Simulation summary

formula; system; method; remark; result
bare m-HfO2(001) surface; "surface Hf atom (bonded to 5 O, and to O of the adsorbate; 0.9 Å below the adsorbate-free surface's top heavy atom) beside intact adsorbed EtOH, adsorbed at an areal density of 0.95/nm²"; r2SCAN+rVV10; "the surface is metastable, as it has a lower form; at best metastable, as a reacted form is lower"; "shortest Hf–O bond length 1.99 Å; d_max(Hf–O) 2.30 Å; surface–adsorbate Hf–O bond length 2.32 Å"
OH-terminated α-cristobalite SiO2(101) bearing 4.9 single Si–OH groups per square nanometer; "Hf atom (in Cl3H2HfO3Zr; bonded to 2 O and 3 Cl) of the adsorbed product of the step Zr-O-H* + HfCl4 → Zr-O-HfCl3* + HCl (earlier: ZrCl4 binds at O-H and loses Cl as HCl, then H2O replaces the grafted group's Cl with OH, releasing HCl (three times)), adsorbed at an areal density of 0.61/nm²"; r2SCAN+rVV10; the product may have lower forms; "shortest Hf–O bond length 1.95 Å; d_max(Hf–O) 2.17 Å; shortest Hf–Cl bond length 2.32 Å; d_max(Hf–Cl) 2.41 Å; Δz above the uppermost heavy atom of the adsorbate-free surface 2.6 Å"